Simulation summary

A (11-20) slab of ScPbIO₆ (space group P312, trigonal) (10.7 Å film) was studied in DFT (PBEsol), where its electron affinity equals 5.2 eV.